Computed values

- ordered Hf0.4Ti0.6N (I4/mmm), O atom occupying a N lattice site (next to 6 Ti), O doping level: 20%: PW91 N(E) within ~0.4 eV of EF 0.418 states/eV per atom
- CoNi3Ag4Cu8 (P3m1): DFT-LDA N(E) within ~0.4 eV of EF 0.727 states/eV per atom, spin polarization near the Fermi level -38.94 %, largest atomic spin magnetic moment 1.590 μ_B
- Ni3Cd3S4 (Pm): DFT (PBEsol) (remark: doubtful) N(E) within ~0.4 eV of EF 0.376 states/eV per atom
- CaLa3 (Pm-3m): DFT (PBE) N(E) within ~0.4 eV of EF 1.679 states/eV per atom, isotropically averaged Drude plasma energy 4.129 eV, ρ × λ (directional average) 11.72 10⁻¹⁶ Ω m², alloy formation energy referenced to the Fm-3m phases of calcium and lanthanum 57.65 meV atom⁻¹
- Ta5Si3 (Fmmm), Sb substituting for Si (10-fold site), 1 in 12: r2SCAN+SOC N(E) within ~0.4 eV of EF 0.359 states/eV per atom
- Ta2NbIr (Fm-3m), Pd atom occupying an Ir lattice site, Pd doping level: 25%: DFT-LDA N(E) within ~0.4 eV of EF 0.662 states/eV per atom
- RhCd2 (P4/mmm), neutral antisite Cd on the Rh sublattice, biaxial ε∥ = -0.8% on (001), 24 atoms/cell: DFT (PBEsol) N(E) within ~0.4 eV of EF 0.361 states/eV per atom
- SnGe (I-4m2), under +1.5% of biaxial strain in the (001) plane: WC N(E) within ~0.4 eV of EF 0.083 states/eV per atom
- TiCuAl2 (P4/mmm), neutral antisite Al on the Ti sublattice, 32 atoms/cell: DFT (PBEsol) N(E) within ~0.4 eV of EF 0.431 states/eV per atom
- In7Bi (P-6m2): PBE+D3 (remark: doubtful: the k-mesh, or the interpolation on it, may be too coarse) N(E) within ~0.4 eV of EF 0.508 states/eV per atom
- C15 ScAl2, neutral antisite Al on the Sc sublattice, 24 atoms/cell: DFT (PBE) N(E) within ~0.4 eV of EF 0.515 states/eV per atom
- ordered Ta0.4Nb0.6C (R-3m), Bi atom occupying a Ta lattice site, substitution level 1/8: DFT (PBE) N(E) within ~0.4 eV of EF 0.324 states/eV per atom
- Si2CGe (R3m): DFT-LDA N(E) within ~0.4 eV of EF 0.207 states/eV per atom
- Sn2CGe (R3m), Nb atom occupying a Sn lattice site (3-fold site), substitution level 1/14: DFT (PBE) N(E) within ~0.4 eV of EF 0.326 states/eV per atom
- CoNi3Si8 (Cmmm), neutral missing Ni atom (site 2 of 2), 24 atoms/cell: DFT (PBEsol) N(E) within ~0.4 eV of EF 0.253 states/eV per atom
- TiMo7N8 (P3m1), P atom occupying a N lattice site (site 2 of 4), substitution level 1/16: r2SCAN meta-GGA N(E) within ~0.4 eV of EF 0.409 states/eV per atom
- Fe6Co2PtNi3 (Amm2), Ru atom occupying a Fe lattice site (site 2 of 3), Ru doping level: 8.33%: DFT (PBEsol) N(E) within ~0.4 eV of EF 1.134 states/eV per atom, spin polarization near the Fermi level -11.60 %, net spin magnetization integrated over the cell 36.83 μ_B, largest atomic spin magnetic moment 2.564 μ_B
- thiospinel nickel cobalt sulphide: r2SCAN meta-GGA N(E) within ~0.4 eV of EF 0.532 states/eV per atom
- TiNb2TaC4 (P2/m): DFT (PBEsol) N(E) within ~0.4 eV of EF 0.331 states/eV per atom
- ordered Ta0.5Nb0.5C (P-6m2): DFT (PBEsol) N(E) within ~0.4 eV of EF 0.228 states/eV per atom
- W6CoIr (Pm-3): DFT (PBE) N(E) within ~0.4 eV of EF 1.102 states/eV per atom, spin polarization near the Fermi level -5.37 %, largest atomic spin magnetic moment 0.741 μ_B
- ScTaAlGaSi2 (C2): DFT (PBEsol) N(E) within ~0.4 eV of EF 0.642 states/eV per atom
- TiTaC2 (R-3m): DFT (PBE) N(E) within ~0.4 eV of EF 0.280 states/eV per atom
- BiPbP12 (P-1): rev-vdW-DF2 N(E) within ~0.4 eV of EF 0.355 states/eV per atom